- ferroelectric Pca2_1 Hf0.5Zr0.5O2(001) film sandwiched between Al(110) electrodes under short-circuit conditions, 8-cation-layer film, cation-ordered, fcc Al electrodes strained to the film's lattice, monodomain, sharp interfaces, polarization referenced to the cubic fluorite phase: r2SCAN+rVV10 (remark: not checked against measurements) average out-of-plane polar off-centering of cations relative to anions in the bulk 0.29 Å
- a shorted capacitor of polar (Pca21) Hf0.5Zr0.5O2 (001) between O-ended RuO2(100) electrodes, 4 cation planes thick, ordered alloy, rutile RuO2 strained to fit the film, abrupt single-domain model, polarization counted from cubic fluorite, polarity named as it started: r2SCAN+rVV10 (remark: not checked against measurements) average out-of-plane polar off-centering of cations relative to anions in the bulk 0.29 Å
- ferroelectric o-phase (Pca21) HfO2 (001) layer between two grounded O-terminated RuO2 (100) contacts, 8 cation planes thick, rutile RuO2 strained to fit the film, abrupt single-domain model, polarization counted from cubic fluorite: r2SCAN+rVV10 (remark: not checked against measurements) average out-of-plane polar off-centering of cations relative to anions in the bulk 0.29 Å
- ferroelectric o-phase (Pca21) HfO2 (001) layer between two grounded N-terminated VN (111) contacts, single-domain slab with 8 cation planes, rock-salt-structured VN strained to match it, abrupt contacts, P = 0 for cubic fluorite: r2SCAN+rVV10 (remark: not checked against measurements) average out-of-plane polar off-centering of cations relative to anions in the bulk 0.29 Å